Simulation summary

Formula & Space group & Case & Theory & Remark & Result \\
\hline
beta-gallia & - & complex of zinc at the gallium position and iron at the gallium position, charge +1, spin 3/2, on the Ga site with 4 O at a mean 1.84 Å and the Ga site with 6 O at a mean 2.00 Å, about C1 symmetry, nucleus: Ga with 6 O at 1.91 to 2.16 Å, 3.09 Å from the atom with the most spin & r²SCAN on HSE06 geometries & the ground state is unsure; the sign means little, as η is near 1 & quadrupole coupling eQVzz/h of ⁶⁹Ga 19.9 MHz \\
wurtzite gallium(III) nitride & P6_3mc, hexagonal & complex of sulfur at the nitrogen position and lithium at the gallium position, charge 0, spin 1/2, about Cs symmetry, nucleus: Ga with 4 N at 1.93 to 1.94 Å, 1.94 Å from the atom with the most spin, mean of 2 alike & PBEsol on HSE06 geometries & - & quadrupole coupling eQVzz/h of ⁶⁹Ga 8.94 MHz; net spin on the atom (in its Voronoi cell) -0.002 electrons \\